compound; symmetry; system; theory; remark; result
gas-phase dissociative ionization e⁻ + AlHMeCl → AlMeCl⁺ + H + 2 e⁻; -; -; B2GP-PLYP-D3(BJ)//ωB97X-D3(BJ); not checked against measurements; thermochemical threshold energy at 0 K 10.40 eV
β-Si3N4; P6_3/m, no. 176; Ta_{Si} defect, charge +1, atom: Si with 4 N at 1.72 to 1.76 Å, 3.0 Å from the defect; r2SCAN ΔSCF; "such values missed their lab check; the frozen core may make Si's shifts 10 to 20% too large"; "core-level Si 2p binding-energy shift (relative to the perfect crystal) 0.59 eV; initial-state part of the Si 2p shift (relative to the perfect crystal) 0.63 eV; final-state (screening) part of the Si 2p shift (relative to the perfect crystal) -0.04 eV"
SiCl + H⁻ channel of DEA to gaseous SiHCl; -; -; PBE0-D3(BJ)//ωB97X-D3(BJ); not checked against measurements; thermochemical threshold energy at 0 K 2.36 eV
free-standing rutile (P42/mnm) TiO2(101) slab with 6 cation layers; -; under -2% biaxial strain, clean surfaces; one-shot HSE06 on r2SCAN+rVV10 orbitals and geometries; "not checked against measurements; the k-mesh can miss a band edge"; ionisation energy (mean of both faces) 7.77 eV
Mo_6 cluster on bare TaN(100) with a distorted cubic structure of the substrate; -; lowest-energy flat-lying configuration; PBEsol; a soft, vacancy-free slab, unlike the real crystal; "shortest Mo-Mo distance within the cluster 2.41 Å; shortest distance to a surface N atom 2.01 Å; net Bader charge on the cluster 0.55 e; net Hirshfeld spin moment on the cluster 0.0 μB; adhesion energy against the free cluster frozen in this shape (positive if bound) 18.12 eV"
AlN(0001) with 75% of the surface Al atoms bearing NH2 and 25% bearing NH3; -; MoF6 adsorbed, 1.00 nm² supercell; transition-state theory on r2SCAN+rVV10; "not checked against measurements; includes a surface proton's move; the polar slab has an unscreened field"; "Arrhenius activation energy of molecular desorption (250 °C) 1.42 eV; log10 of the prefactor of molecular desorption in s⁻¹ (250 °C) 19.3; log10 of the rate constant of molecular desorption in s⁻¹ (150 °C) 2.3; log10 of the rate constant of molecular desorption in s⁻¹ (250 °C) 5.6; log10 of the rate constant of molecular desorption in s⁻¹ (350 °C) 7.8; log10 of the rate constant of molecular desorption in s⁻¹ (450 °C) 9.4"
a-Ta2O5 slab with 4.7 surface OH per nm²; -; "reaction HfCp(OMe)3 → HfC8H14O3(H)* (in which the surface's O-H bond parts, with what it took from the surface in brackets; HfCp(OMe)3 = (cyclopentadienyl)trimethoxohafnium), 1.27 nm² supercell"; HSE06-D3(BJ)//r2SCAN+rVV10; "r2SCAN+rVV10 missed its lab check on barriers; from a constrained structure, not a true saddle; one patch of a glass that a learned potential made; the slab has a lower form"; transition-state energy (relative to the separated reactants) -2.28 eV
a-SiO2 slab with 4.1 surface OH per nm²; -; (tert-butylimido)tris(dimethylamido)tantalum adsorbed, 1.45 nm² supercell; r2SCAN+rVV10; "not checked against measurements; one patch of a glass that a learned potential made; the slab has a lower form"; molecular adsorption energy (negative if bound) -1.41 eV
reaction Ni(tmeda)Cl2(g) + 5 SiH2I2(g) → NiSi2(s) + tmeda(g) + 1/2 SiCl4(g) + 5/2 SiI4(g) + 5 H2(g); -; tmeda: tetramethylethylenediamine; CCSD(T) with measured sublimation enthalpies and rev-vdW-DF2's formation energy of the solid; -; reaction enthalpy at 298 K -1.63 eV
amorphous Ga2O3; -; O atom (bonded to 3 Ga at 1.81 to 1.94 Å) (the lower in coupling of 2 such), defect-free, quenched sample 1; r2SCAN with semicore states; "such values missed their lab check; a learned potential made the glass"; quadrupole coupling C_Q of ¹⁷O 4.52 MHz
gaseous Zr(NH2)4; -; name: tetraamidozirconium; ωB97M-V//ωB97X-D3(BJ); -; change in the cation's energy on relaxing from the neutral's geometry -0.88 eV
XeF2 adsorbed on amorphous Al2O3 with 7.2 OH per nm²; -; coverage 0.90 per nm², intact; ωB97M-V//r2SCAN+rVV10; "not checked against measurements; one small patch, and a learned potential made the glass; the surface is metastable, as it has a lower form; at best metastable, as a reacted form is lower in r2SCAN+rVV10"; adsorption energy (negative if bound) -0.97 eV
vapor-phase conversion of CuCl and Al(CH3)3 into Cu(CH3) and Al(CH3)2Cl by exchange of ligands; -; -; ωB97M-V//ωB97X-D3(BJ); not checked against measurements; "reaction enthalpy at 298 K -26.0 kJ/mol; Gibbs energy of reaction at 100 °C and 1 bar -27.9 kJ/mol; Gibbs energy of reaction at 200 °C and 1 bar -28.7 kJ/mol; Gibbs energy of reaction at 300 °C and 1 bar -29.4 kJ/mol; Gibbs energy of reaction at 400 °C and 1 bar -30.2 kJ/mol"
*SiBrN(CH3)2 → *N(CH3)2 + *SiBr on the Si-terminated (10-12) facet of TaSi2; -; -; optB88-vdW//rev-vdW-DF2; not checked against measurements; reaction energy (each species adsorbed separately) -0.21 eV
gas-phase ion-pair formation e⁻ + SnH2(OMe) → SnH2⁻ + OCH3⁺ (rearranged) + e⁻; -; -; r2SCAN-D4//ωB97X-D3(BJ); not checked against measurements; thermochemical threshold energy at 0 K 8.29 eV
Ga3≡N• dangling bond near the SiO2/polar GaN interfaces; -; 0.8 Å into the GaN from interface 2, the N face, (000-1), of GaN against SiO2, total charge 0, reaction: N• + H2 → N-H + H; r2SCAN; "one path at one site in one model; not checked against measurements"; "energy of the transition state relative to the neutral dangling bond alone and H2 in the gas 0.62 eV; energy of the final state relative to the neutral dangling bond alone and H2 in the gas -0.03 eV; reaction energy from separated reactants to separated products -0.18 eV"